First-principles data

Crystal	System	Functional	Remark	Result
gaseous Ni(allyl)(hfac)	name: (allyl)(hexafluoroacetylacetonato)nickel	ωB97M-V//ωB97X-D3(BJ)	-	C 2p share of the extra electron's orbital in the relaxed anion 58 %; O 2p share of the extra electron's orbital in the relaxed anion 30 %; F 2p share of the extra electron's orbital in the relaxed anion 5 %; root-mean-square radius of the extra electron's orbital in the relaxed anion 2.0 Å
gaseous Pt(C2Me2)(CO)2	name: (2-butyne)dicarbonylplatinum	ωB97M-V//ωB97X-D3(BJ)	more diffuse functions might bind the anion more; the ion is at best metastable	C 2p share of the extra electron's orbital in the relaxed anion 56 %; O 2p share of the extra electron's orbital in the relaxed anion 17 %; Pt 5d share of the extra electron's orbital in the relaxed anion 7 %; share of the extra electron's orbital in the relaxed anion that lies outside the free atoms' occupied shells 19 %; root-mean-square radius of the extra electron's orbital in the relaxed anion 2.6 Å